1. monoclinic YPt8P2 (space group C2/m): PBEsol phonon-limited resistivity at 300 K along the best direction 24.96 μΩ cm, ratio of the highest to the lowest resistivity by direction 1.94, phonon-limited resistivity at 77 K by Ziman's formula 6.24 μΩ cm, rise of the phonon-limited resistivity with temperature at 300 K 0.351 % per K, Drude lifetime of the electrons at 300 K 12.0 fs, plasma energy in PBEsol 3.61 eV
2. Ti3VMo (space group P21/m): r2SCAN net moment 0.00 μB/atom
3. monoclinic InSb3Se6(001) slab (space group P21/m): r2SCAN+rVV10 surface energy 0.21 J/m2
4. orthorhombic La2InN (space group Cmcm): PBEsol bulk modulus 72 GPa